{"formula": "MoP2O7", "sg": "P21", "xc": "r2SCAN+U", "electron effective mass me* along the a direction [m₀]": 2.7, "me*[010] [m₀]": 22}
{"formula": "orthorhombic Ni5ZnAl2", "sg": "#65", "xc": "r2SCAN meta-GGA", "ΔHf [eV/atom]": -0.5}
{"formula": "monoclinic Y4Ni3Pd", "sg": "#6", "xc": "r2SCAN meta-GGA", "ρ × λ (worst axis) [×10⁻¹⁶ Ω m²]": 23.8}
{"formula": "monoclinic Cu2PuBr6", "sg": "#14", "xc": "r2SCAN+rVV10", "magnetization M [μB per atom]": 0.4}